First-principles data

| Formula | Space group | Case | Functional | Remark | Result |
|---|---|---|---|---|---|
| SmB3O6 | C2/c | electrons | HSE06 | - | Seebeck coefficient at 900 K (doping 1e+18 per cm³) -797 μV/K; Seebeck coefficient at 900 K (doping 1e+19 per cm³) -599 μV/K; Seebeck coefficient at 900 K (doping 1e+20 per cm³) -400 μV/K; Seebeck coefficient at 900 K (doping 1e+21 per cm³) -201 μV/K |
| Cu1 In3 P2 S2 | P-4m2, #115 | mobile holes (h⁺) | r2SCAN+SOC | The undoped crystal's own electrons and holes change the coefficient by 10 μV/K or more up to 10¹⁸ per cm³ at 300 K, up to 10¹⁹ at 600 K and up to 10²⁰ at 900 K, and the second set's often at heavier doping and lower temperature too. Those values, of which some even have their sign reversed, hang on the gap, and on giving electrons and holes the same relaxation time. r2SCAN usually makes a gap too narrow. HSE06 gives these bands a gap of 1.02 eV | Seebeck coefficient at 900 K (doping 1e+18 per cm³) -143 μV/K; Seebeck coefficient at 900 K (doping 1e+19 per cm³) -96 μV/K; Seebeck coefficient at 900 K (doping 1e+20 per cm³) 294 μV/K; Seebeck coefficient at 900 K (doping 1e+21 per cm³) 182 μV/K |
| rock-salt RbH | Fm-3m, #225 | mobile holes (h⁺) | HSE06+SOC | - | Seebeck coefficient at 900 K (doping 1e+18 per cm³) 789 μV/K; Seebeck coefficient at 900 K (doping 1e+19 per cm³) 591 μV/K; Seebeck coefficient at 900 K (doping 1e+20 per cm³) 394 μV/K; Seebeck coefficient at 900 K (doping 1e+21 per cm³) 206 μV/K |
| Ba4CaF10 | I4/m | electrons | HSE06+SOC | - | Seebeck coefficient at 900 K (doping 1e+18 per cm³) -570 μV/K; Seebeck coefficient at 900 K (doping 1e+19 per cm³) -373 μV/K; Seebeck coefficient at 900 K (doping 1e+20 per cm³) -192 μV/K; Seebeck coefficient at 900 K (doping 1e+21 per cm³) -78 μV/K |
| F4 Ga1 H7 N2 | C2/m, #12 | conduction electrons | r2SCAN+SOC | - | Seebeck coefficient at 900 K (doping 1e+18 per cm³) -550 μV/K; Seebeck coefficient at 900 K (doping 1e+19 per cm³) -354 μV/K; Seebeck coefficient at 900 K (doping 1e+20 per cm³) -169 μV/K |
| zinc-blende AlP | - | mobile holes (h⁺) | HSE06+SOC | - | Seebeck coefficient at 900 K (doping 1e+18 per cm³) 735 μV/K; Seebeck coefficient at 900 K (doping 1e+19 per cm³) 537 μV/K; Seebeck coefficient at 900 K (doping 1e+20 per cm³) 340 μV/K; Seebeck coefficient at 900 K (doping 1e+21 per cm³) 156 μV/K |
| AgTeO3 | P21/m | electrons | HSE06+SOC | - | Seebeck coefficient at 900 K (doping 1e+18 per cm³) -672 μV/K; Seebeck coefficient at 900 K (doping 1e+19 per cm³) -474 μV/K; Seebeck coefficient at 900 K (doping 1e+20 per cm³) -277 μV/K; Seebeck coefficient at 900 K (doping 1e+21 per cm³) -97 μV/K |
| ordered In0.125Ga0.875Sb | F-43m, #216 | mobile holes (h⁺) | r2SCAN+SOC | The undoped crystal's own electrons and holes change the coefficient by 10 μV/K or more up to 10¹⁸ per cm³ at 300 K, up to 10¹⁹ at 600 K and up to 10¹⁹ at 900 K, and the second set's often at heavier doping and lower temperature too. Those values, of which some even have their sign reversed, hang on the gap, and on giving electrons and holes the same relaxation time. r2SCAN usually makes a gap too narrow. HSE06 gives these bands a gap of 0.42 eV | Seebeck coefficient at 900 K (doping 1e+18 per cm³) -88 μV/K; Seebeck coefficient at 900 K (doping 1e+19 per cm³) 99 μV/K; Seebeck coefficient at 900 K (doping 1e+20 per cm³) 174 μV/K |
| Nb3 S5 | P1, #1 | mobile holes (h⁺) | HSE06+SOC | - | Seebeck coefficient at 900 K (doping 1e+18 per cm³) 70 μV/K; Seebeck coefficient at 900 K (doping 1e+19 per cm³) 70 μV/K; Seebeck coefficient at 900 K (doping 1e+20 per cm³) 74 μV/K; Seebeck coefficient at 900 K (doping 1e+21 per cm³) 47 μV/K |
| LiNbO3-type ZnTiO3 | R3c | electrons | r2SCAN+SOC | - | Seebeck coefficient at 900 K (doping 1e+18 per cm³) -898 μV/K; Seebeck coefficient at 900 K (doping 1e+19 per cm³) -700 μV/K; Seebeck coefficient at 900 K (doping 1e+20 per cm³) -501 μV/K; Seebeck coefficient at 900 K (doping 1e+21 per cm³) -302 μV/K |
| MgMoN2 | P63/mmc | holes | r2SCAN+SOC | The undoped crystal's own electrons and holes change the coefficient by 10 μV/K or more up to 10¹⁸ per cm³ at 900 K, and the second set's often at heavier doping and lower temperature too. Those values hang on the gap, and on giving electrons and holes the same relaxation time. r2SCAN usually makes a gap too narrow. HSE06 gives these bands a gap of 1.24 eV | Seebeck coefficient at 900 K (doping 1e+18 per cm³) 320 μV/K; Seebeck coefficient at 900 K (doping 1e+19 per cm³) 347 μV/K; Seebeck coefficient at 900 K (doping 1e+20 per cm³) 168 μV/K |
| SrAg2GeSe2S2 | C2 | electrons | HSE06+SOC | - | Seebeck coefficient at 900 K (doping 1e+18 per cm³) -519 μV/K; Seebeck coefficient at 900 K (doping 1e+19 per cm³) -328 μV/K; Seebeck coefficient at 900 K (doping 1e+20 per cm³) -171 μV/K; Seebeck coefficient at 900 K (doping 1e+21 per cm³) -82 μV/K |
| RbLaW2O8 | C2/m | holes | r2SCAN+SOC | The holes are so heavy that they may hop rather than move in bands, which the calculation assumes | Seebeck coefficient at 900 K (doping 1e+18 per cm³) 800 μV/K; Seebeck coefficient at 900 K (doping 1e+19 per cm³) 602 μV/K; Seebeck coefficient at 900 K (doping 1e+20 per cm³) 403 μV/K; Seebeck coefficient at 900 K (doping 1e+21 per cm³) 206 μV/K |
| Ba1 F1 Sb1 Zn1 | P4/nmm, #129 | mobile holes (h⁺) | r2SCAN+SOC | The undoped crystal's own electrons and holes change the coefficient by 10 μV/K or more up to 10²⁰ per cm³ at 300 K, up to 10²⁰ at 600 K and up to 10²¹ at 900 K, and the second set's often at heavier doping and lower temperature too. Those values, of which some even have their sign reversed, hang on the gap, and on giving electrons and holes the same relaxation time. r2SCAN can close a real gap | Seebeck coefficient at 900 K (doping 1e+18 per cm³) 4 μV/K; Seebeck coefficient at 900 K (doping 1e+19 per cm³) 5 μV/K; Seebeck coefficient at 900 K (doping 1e+20 per cm³) 20 μV/K; Seebeck coefficient at 900 K (doping 1e+21 per cm³) 61 μV/K |
| O9 S2 Zn3 | Cmcm, #63 | mobile holes (h⁺) | r2SCAN+SOC | - | Seebeck coefficient at 900 K (doping 1e+18 per cm³) 739 μV/K; Seebeck coefficient at 900 K (doping 1e+19 per cm³) 541 μV/K; Seebeck coefficient at 900 K (doping 1e+20 per cm³) 343 μV/K; Seebeck coefficient at 900 K (doping 1e+21 per cm³) 152 μV/K |
| P4 Si2 Sr3 | C2/c, #15 | conduction electrons | HSE06+SOC | - | Seebeck coefficient at 900 K (doping 1e+18 per cm³) -610 μV/K; Seebeck coefficient at 900 K (doping 1e+19 per cm³) -414 μV/K; Seebeck coefficient at 900 K (doping 1e+20 per cm³) -231 μV/K; Seebeck coefficient at 900 K (doping 1e+21 per cm³) -87 μV/K |
| TiRuIrIn | F-43m | holes | r2SCAN+SOC | The undoped crystal's own electrons and holes change the coefficient by 10 μV/K or more up to 10²⁰ per cm³ at 300 K, up to 10²⁰ at 600 K and up to 10²⁰ at 900 K, and the second set's often at heavier doping and lower temperature too. Those values, of which some even have their sign reversed, hang on the overlap, and on giving electrons and holes the same relaxation time. HSE06 gives these bands a gap of 0.26 eV | Seebeck coefficient at 900 K (doping 1e+18 per cm³) 9 μV/K; Seebeck coefficient at 900 K (doping 1e+19 per cm³) 11 μV/K; Seebeck coefficient at 900 K (doping 1e+20 per cm³) 25 μV/K; Seebeck coefficient at 900 K (doping 1e+21 per cm³) 54 μV/K |
| Al1 Ga1 Se4 Zn1 | I-4, #82 | mobile holes (h⁺) | HSE06+SOC | - | Seebeck coefficient at 900 K (doping 1e+18 per cm³) 734 μV/K; Seebeck coefficient at 900 K (doping 1e+19 per cm³) 536 μV/K; Seebeck coefficient at 900 K (doping 1e+20 per cm³) 341 μV/K; Seebeck coefficient at 900 K (doping 1e+21 per cm³) 164 μV/K |
| Ta4Ir5Sb5 | I-4 | holes | r2SCAN+SOC | The undoped crystal's own electrons and holes change the coefficient by 10 μV/K or more up to 10¹⁸ per cm³ at 900 K, and the second set's often at heavier doping and lower temperature too. Those values hang on the gap, and on giving electrons and holes the same relaxation time. HSE06 gives these bands a gap of 1.53 eV | Seebeck coefficient at 900 K (doping 1e+18 per cm³) 456 μV/K; Seebeck coefficient at 900 K (doping 1e+19 per cm³) 552 μV/K; Seebeck coefficient at 900 K (doping 1e+20 per cm³) 358 μV/K; Seebeck coefficient at 900 K (doping 1e+21 per cm³) 169 μV/K |
| C9H6O7Sr | P-1 | holes | HSE06+SOC | - | Seebeck coefficient at 900 K (doping 1e+18 per cm³) 768 μV/K; Seebeck coefficient at 900 K (doping 1e+19 per cm³) 569 μV/K; Seebeck coefficient at 900 K (doping 1e+20 per cm³) 370 μV/K; Seebeck coefficient at 900 K (doping 1e+21 per cm³) 168 μV/K |
| cubic RuSe2 | - | conduction electrons | HSE06+SOC | - | Seebeck coefficient at 900 K (doping 1e+18 per cm³) -496 μV/K; Seebeck coefficient at 900 K (doping 1e+19 per cm³) -304 μV/K; Seebeck coefficient at 900 K (doping 1e+20 per cm³) -130 μV/K |
| PbSnS3 | Pnma | holes | HSE06+SOC | - | Seebeck coefficient at 900 K (doping 1e+18 per cm³) 638 μV/K; Seebeck coefficient at 900 K (doping 1e+19 per cm³) 440 μV/K; Seebeck coefficient at 900 K (doping 1e+20 per cm³) 243 μV/K; Seebeck coefficient at 900 K (doping 1e+21 per cm³) 66 μV/K |
| ordered Bi2Te1.5Se1.5 | Cm, #8 | mobile holes (h⁺) | r2SCAN+SOC | The undoped crystal's own electrons and holes change the coefficient by 10 μV/K or more up to 10¹⁸ per cm³ at 300 K, up to 10¹⁹ at 600 K and up to 10²⁰ at 900 K, and the second set's often at heavier doping and lower temperature too. Those values, of which some even have their sign reversed, hang on the gap, and on giving electrons and holes the same relaxation time. r2SCAN usually makes a gap too narrow. HSE06 gives these bands a gap of 0.21 eV | Seebeck coefficient at 900 K (doping 1e+18 per cm³) -16 μV/K; Seebeck coefficient at 900 K (doping 1e+19 per cm³) 24 μV/K; Seebeck coefficient at 900 K (doping 1e+20 per cm³) 204 μV/K; Seebeck coefficient at 900 K (doping 1e+21 per cm³) 99 μV/K |
| Bi2 Mg1 O4 | C2/m, #12 | conduction electrons | r2SCAN+SOC | - | Seebeck coefficient at 900 K (doping 1e+18 per cm³) -579 μV/K; Seebeck coefficient at 900 K (doping 1e+19 per cm³) -382 μV/K; Seebeck coefficient at 900 K (doping 1e+20 per cm³) -195 μV/K; Seebeck coefficient at 900 K (doping 1e+21 per cm³) -82 μV/K |
| Au1 Ba2 N1 | R-3m, #166 | conduction electrons | HSE06+SOC | - | Seebeck coefficient at 900 K (doping 1e+18 per cm³) -473 μV/K; Seebeck coefficient at 900 K (doping 1e+19 per cm³) -391 μV/K; Seebeck coefficient at 900 K (doping 1e+20 per cm³) -208 μV/K; Seebeck coefficient at 900 K (doping 1e+21 per cm³) -81 μV/K |
| Ba1 O6 V2 | C222, #21 | mobile holes (h⁺) | r2SCAN+SOC | - | Seebeck coefficient at 900 K (doping 1e+18 per cm³) 765 μV/K; Seebeck coefficient at 900 K (doping 1e+19 per cm³) 567 μV/K; Seebeck coefficient at 900 K (doping 1e+20 per cm³) 369 μV/K; Seebeck coefficient at 900 K (doping 1e+21 per cm³) 172 μV/K |
| rock-salt RbCl | Fm-3m | holes | HSE06+SOC | - | Seebeck coefficient at 900 K (doping 1e+18 per cm³) 902 μV/K; Seebeck coefficient at 900 K (doping 1e+19 per cm³) 704 μV/K; Seebeck coefficient at 900 K (doping 1e+20 per cm³) 505 μV/K; Seebeck coefficient at 900 K (doping 1e+21 per cm³) 309 μV/K |
| Ge1 Hf1 Te4 | Cmc21, #36 | mobile holes (h⁺) | r2SCAN+SOC | The undoped crystal's own electrons and holes change the coefficient by 10 μV/K or more up to 10¹⁸ per cm³ at 600 K and up to 10¹⁹ at 900 K, and the second set's often at heavier doping and lower temperature too. Those values hang on the gap, and on giving electrons and holes the same relaxation time. r2SCAN usually makes a gap too narrow. HSE06 gives these bands a gap of 0.64 eV | Seebeck coefficient at 900 K (doping 1e+18 per cm³) 20 μV/K; Seebeck coefficient at 900 K (doping 1e+19 per cm³) 182 μV/K; Seebeck coefficient at 900 K (doping 1e+20 per cm³) 203 μV/K; Seebeck coefficient at 900 K (doping 1e+21 per cm³) 86 μV/K |
| Ag1 La1 O2 | R-3m, #166 | mobile holes (h⁺) | HSE06+SOC | - | Seebeck coefficient at 900 K (doping 1e+18 per cm³) 866 μV/K; Seebeck coefficient at 900 K (doping 1e+19 per cm³) 668 μV/K; Seebeck coefficient at 900 K (doping 1e+20 per cm³) 469 μV/K; Seebeck coefficient at 900 K (doping 1e+21 per cm³) 271 μV/K |
| Bi1 Sc1 Te3 | R3m, #160 | conduction electrons | HSE06+SOC | - | Seebeck coefficient at 900 K (doping 1e+18 per cm³) 14 μV/K; Seebeck coefficient at 900 K (doping 1e+19 per cm³) -26 μV/K; Seebeck coefficient at 900 K (doping 1e+20 per cm³) -119 μV/K |
| Bi1 O1 Sb1 Sr4 | I4mm, #107 | mobile holes (h⁺) | r2SCAN+SOC | The undoped crystal's own electrons and holes change the coefficient by 10 μV/K or more up to 10¹⁸ per cm³ at 900 K, and the second set's often at heavier doping and lower temperature too. Those values hang on the gap, and on giving electrons and holes the same relaxation time. r2SCAN usually makes a gap too narrow. HSE06 gives these bands a gap of 1.11 eV | Seebeck coefficient at 900 K (doping 1e+18 per cm³) 561 μV/K; Seebeck coefficient at 900 K (doping 1e+19 per cm³) 384 μV/K; Seebeck coefficient at 900 K (doping 1e+20 per cm³) 199 μV/K; Seebeck coefficient at 900 K (doping 1e+21 per cm³) 64 μV/K |
| Ca3 Ga2 O6 | I4/mmm, #139 | mobile holes (h⁺) | r2SCAN+SOC | - | Seebeck coefficient at 900 K (doping 1e+18 per cm³) 691 μV/K; Seebeck coefficient at 900 K (doping 1e+19 per cm³) 493 μV/K; Seebeck coefficient at 900 K (doping 1e+20 per cm³) 300 μV/K; Seebeck coefficient at 900 K (doping 1e+21 per cm³) 146 μV/K |